{"compound": "D022 Al3Ti", "space_group": "I4/mmm", "method": "r²SCAN", "ΔE_f [eV per atom]": -0.4, "observed": "formation enthalpy -34 kcal/mol"}
{"compound": "Mo2SiGe", "space_group": "Cmmm", "method": "PET-OMat-S (machine-learned potential)", "lowest zone-center optical phonon frequency (negative if imaginary) [cm^-1]": -164.3}
{"compound": "BiNbTi2", "space_group": "P4/mmm", "method": "PBEsol", "average volume per atom [Å^3/atom]": 18}
{"compound": "CsYSTe", "space_group": "R3m", "method": "HSE06", "computed lowest direct bandgap [eV]": 2.677}
{"compound": "Ba2LuZrO6", "space_group": "C2/m", "method": "PBEsol", "average DOS within approximately ±0.2 eV of the Fermi level [states/eV per atom]": 1.012, "Voigt–Reuss–Hill shear modulus [GPa]": 42.81, "polycrystalline Young's modulus (Hill) [GPa]": 115.4, "Voigt-Reuss-Hill Poisson ratio ν_VRH": 0.348, "v_L (polycrystal) [km s⁻¹]": 5.112, "v_t (polycrystal) [km s⁻¹]": 2.467}
{"compound": "La4Ti3O12", "space_group": "R-3", "system": "+2.4% biaxial strain in the (11-20) plane, other dimensions held", "method": "r²SCAN", "mean nearest-neighbour (NN) spacing [angstrom]": 2.031, "shortest Ti nearest-neighbour distance [angstrom]": 1.873, "distance from Ti to its farthest first-shell neighbor [angstrom]": 2.161}
{"compound": "Si7Ge9", "space_group": "P3m1", "system": "+1.6% uniaxial strain along [0001]", "method": "HSE06", "average volume per atom [Å^3/atom]": 22}
{"compound": "Al3P2As", "space_group": "I-4m2", "method": "PET-OMat-S (machine-learned potential)", "elastic stiffness c44 [GPa]": 56.79, "Voigt-Reuss-Hill Poisson ratio ν_VRH": 0.259, "empirical-model Hv [GPa]": 6.686, "v_L (polycrystal) [km s⁻¹]": 7.005, "v_t (polycrystal) [km s⁻¹]": 3.994, "Debye temperature from elastic wave velocities [K]": 473.7}
{"compound": "Zn2CuAl", "space_group": "P63/mmc", "method": "r²SCAN", "ρ [g/cm³]": 6.359, "mean nearest-neighbour (NN) spacing [angstrom]": 2.520, "a-axis lattice constant [angstrom]": 4.152, "lattice parameter c [angstrom]": 7.740, "average nearest-neighbor distance at the 8-coordinate Al site [angstrom]": 2.684}
{"compound": "Mo4Nb3Ta", "space_group": "Pmm2", "method": "PBEsol", "average volume per atom [Å^3/atom]": 17}
{"compound": "GaRuSr2", "space_group": "R3m", "system": "4.5 GPa", "method": "r²SCAN", "lowest zone-center optical phonon frequency (negative if imaginary) [cm^-1]": 81.77}
{"compound": "Cd2Li2Rb2SeS3", "space_group": "C2", "method": "PBEsol", "v_L (polycrystal) [km s⁻¹]": 3.328, "v_t (polycrystal) [km s⁻¹]": 1.842, "Debye temperature from elastic wave velocities [K]": 211.3}